DFT results

1. Cu3In2GaO6 [P-3m1]: DFT (PBEsol) atomic volume 12.8 Å³ per atom